First-principles data

At the SevenNet-l3i5 (machine-learned potential) level, SrAg2Zn (R3m) shows a cell volume per atom of 24.8 Å³/atom.